Computed values

r2SCAN predicts that chalcopyrite GaCuS2 has a shear modulus (Hill average) of 38.54 GPa, a Young's modulus (Hill average) of 100.7 GPa, an elastic constant C11 of 116.7 GPa, an elastic constant C12 of 69.65 GPa, an elastic constant C13 of 71.37 GPa and an elastic constant C33 of 118.5 GPa.

PET-OMat-S (machine-learned potential) gives InSc6N7 (space group R-3) a shear modulus (Hill average) of 134.7 GPa, a Young's modulus (Hill average) of 326.1 GPa, an elastic constant C11 of 375.8 GPa, an elastic constant C12 of 98.85 GPa, an elastic constant C13 of 87.60 GPa and an elastic constant C33 of 387.8 GPa.

PET-OMat-S+D3(BJ) (machine-learned potential) gives CdTlAsSe (space group R3m) a shear modulus (Hill average) of 16.08 GPa, a Young's modulus (Hill average) of 43.08 GPa, an elastic constant C11 of 71.91 GPa, an elastic constant C12 of 34.08 GPa, an elastic constant C13 of 28.54 GPa and an elastic constant C33 of 75.94 GPa.

PBEsol predicts that K2SnHfTeSe3 (space group Pm) has a shear modulus (Hill average) of 20.71 GPa, a Young's modulus (Hill average) of 51.42 GPa, a highest zone-centre vibration of the computed cell of 178.1 cm⁻¹, an energy of mixing from K2SnHfSe4 and K2SnHfTe4 in the P2/m structure of 9.617 meV/atom, a Poisson's ratio (Hill average) of 0.241 and a longitudinal speed of sound in a polycrystal of 3.385 km/s.

MACE-MPA-0 (machine-learned potential) predicts that Cd2Zn2S3Te (space group R3m) has a shear modulus (Hill average) of 16.30 GPa, a Young's modulus (Hill average) of 43.76 GPa, an elastic constant C11 of 66.76 GPa, an elastic constant C12 of 31.63 GPa, an elastic constant C13 of 31.83 GPa and an elastic constant C33 of 97.52 GPa.

PET-OMat-S (machine-learned potential) gives LaYSbSe (space group P2/m) a shear modulus (Hill average) of 31.32 GPa, a Young's modulus (Hill average) of 80.43 GPa, a highest zone-centre vibration of the computed cell of 176.3 cm⁻¹, an energy of mixing from La2SbSe and Y2SbSe in the R-3m structure of 29.36 meV/atom, a Poisson's ratio (Hill average) of 0.284 and a longitudinal speed of sound in a polycrystal of 4.146 km/s.

PET-OMat-S (machine-learned potential) predicts that Zn2PdNiAs2 (space group P-4m2) has a shear modulus (Hill average) of 24.61 GPa, a Young's modulus (Hill average) of 68.40 GPa, an elastic constant C11 of 140.6 GPa, an elastic constant C12 of 70.89 GPa, an elastic constant C13 of 94.03 GPa and an elastic constant C33 of 131.6 GPa.

PET-OMAD-S (machine-learned potential) gives ZrSc3 (space group Pmm2) a shear modulus (Hill average) of 30.51 GPa, a Young's modulus (Hill average) of 77.80 GPa, a Poisson's ratio (Hill average) of 0.275, a longitudinal speed of sound in a polycrystal of 4.915 km/s, a transverse speed of sound in a polycrystal of 2.738 km/s and an elastic Debye temperature of 318.9 K.

EAM (force field) gives NiCuAl2 (space group P-6m2) (remark: doubtful: it relaxed to a cell whose proportions differ from the given one's by over 8%) a shear modulus (Hill average) of 23.28 GPa, a Young's modulus (Hill average) of 63.19 GPa, an elastic constant C11 of 116.2 GPa, an elastic constant C12 of 70.02 GPa, an elastic constant C13 of 47.14 GPa and an elastic constant C33 of 107.2 GPa.

MACE-MPA-0 (machine-learned potential) predicts that Zn2Ti2C (space group R-3m) has a shear modulus (Hill average) of 41.83 GPa, a Young's modulus (Hill average) of 110.9 GPa, an elastic constant C11 of 182.2 GPa, an elastic constant C12 of 70.63 GPa, an elastic constant C13 of 62.31 GPa and an elastic constant C33 of 198.2 GPa.

PET-OMat-S (machine-learned potential) gives PtRhGe (space group F-43m) a shear modulus (Hill average) of 65.78 GPa, a Young's modulus (Hill average) of 175.5 GPa, an elastic constant C11 of 316.2 GPa, an elastic constant C12 of 105.9 GPa, an elastic constant C44 of 47.58 GPa and a Poisson's ratio (Hill average) of 0.334.

rVV10 gives PtTaSe3Te (space group Cm) a shear modulus (Hill average) of 18.75 GPa, a Young's modulus (Hill average) of 48.57 GPa and a Poisson's ratio (Hill average) of 0.295.

PET-MAD-S 1.6 (machine-learned potential) gives KSrHgAs (space group F-43m) a shear modulus (Hill average) of 16.66 GPa, a Young's modulus (Hill average) of 42.38 GPa, an elastic constant C11 of 55.94 GPa, an elastic constant C12 of 18.59 GPa, an elastic constant C44 of 15.43 GPa and a Poisson's ratio (Hill average) of 0.272.

SevenNet-l3i5 (machine-learned potential) gives BiSr2SbO6 (space group R-3) a shear modulus (Hill average) of 47.76 GPa, a Young's modulus (Hill average) of 126.4 GPa, an elastic constant C11 of 208.5 GPa, an elastic constant C12 of 100.6 GPa, an elastic constant C13 of 74.08 GPa and an elastic constant C33 of 171.8 GPa.

PET-OMat-S (machine-learned potential) predicts that Al3NiNb2 (space group R-3m) has a shear modulus (Hill average) of 104.7 GPa, a Young's modulus (Hill average) of 255.0 GPa, an elastic constant C11 of 284.8 GPa, an elastic constant C12 of 62.01 GPa, an elastic constant C13 of 93.42 GPa and an elastic constant C33 of 292.1 GPa.

PET-MAD-S 1.6 (machine-learned potential) predicts that Al4PAsSb2 (space group I-4) has a shear modulus (Hill average) of 34.72 GPa, a Young's modulus (Hill average) of 87.42 GPa, an elastic constant C11 of 92.04 GPa, an elastic constant C12 of 44.27 GPa, an elastic constant C13 of 45.23 GPa and an elastic constant C33 of 90.68 GPa.

PBEsol predicts that YSc2In3Te6 (space group C2/m) has a shear modulus (Hill average) of 23.54 GPa, a Young's modulus (Hill average) of 57.97 GPa, a Poisson's ratio (Hill average) of 0.231, a longitudinal speed of sound in a polycrystal of 3.365 km/s, a transverse speed of sound in a polycrystal of 1.989 km/s and an elastic Debye temperature of 211.2 K.

r2SCAN+D3(BJ) predicts that Te4Sb3AsBr4 (space group Cm) has a shear modulus (Hill average) of 9.68 GPa, a Young's modulus (Hill average) of 24.76 GPa and a Poisson's ratio (Hill average) of 0.279.

PBEsol gives TiCuP2 (space group P4/nmm) a shear modulus (Hill average) of 73.38 GPa, a Young's modulus (Hill average) of 188.8 GPa, an elastic constant C11 of 246.3 GPa, an elastic constant C12 of 113.0 GPa, an elastic constant C13 of 99.69 GPa and an elastic constant C33 of 215.1 GPa.

PBEsol gives Zn2GeSiSb3As (space group P1) a shear modulus (Hill average) of 31.92 GPa, a Young's modulus (Hill average) of 80.82 GPa, a highest zone-centre vibration of the computed cell of 349.1 cm⁻¹, an energy of mixing from Zn2GeSiAs4 and Zn2GeSiSb4 in the I-4 structure of 11.93 meV/atom, a Poisson's ratio (Hill average) of 0.266 and a longitudinal speed of sound in a polycrystal of 4.324 km/s.

PET-OMat-S (machine-learned potential) gives Zr3Ir6FeCo2 (space group C2/m) (remark: not the ground state) a shear modulus (Hill average) of 115.9 GPa, a Young's modulus (Hill average) of 297.2 GPa, a highest zone-centre vibration of the computed cell of 243.0 cm⁻¹, an energy of mixing from ZrIr2Co and ZrIr2Fe in the P4/mmm structure of 1.581 meV/atom, a Poisson's ratio (Hill average) of 0.282 and a longitudinal speed of sound in a polycrystal of 5.072 km/s.

PET-OMat-S+D3(BJ) (machine-learned potential) gives K4SnGeSe2Te2 (space group Pm) a shear modulus (Hill average) of 7.78 GPa, a Young's modulus (Hill average) of 20.15 GPa, a Poisson's ratio (Hill average) of 0.295, a longitudinal speed of sound in a polycrystal of 2.789 km/s, a transverse speed of sound in a polycrystal of 1.503 km/s and an elastic Debye temperature of 150.3 K.

PBEsol gives AgMgCsS2 (space group Cmme) a shear modulus (Hill average) of 10.67 GPa, a Young's modulus (Hill average) of 27.72 GPa, a Poisson's ratio (Hill average) of 0.298, a longitudinal speed of sound in a polycrystal of 2.998 km/s and a transverse speed of sound in a polycrystal of 1.607 km/s.

MACE-MPA-0+D3(BJ) (machine-learned potential) predicts that RuSrTeO6 (space group P312) has a shear modulus (Hill average) of 38.58 GPa, a Young's modulus (Hill average) of 100.8 GPa, an elastic constant C11 of 180.9 GPa, an elastic constant C12 of 92.98 GPa, an elastic constant C13 of 50.05 GPa and an elastic constant C33 of 95.78 GPa.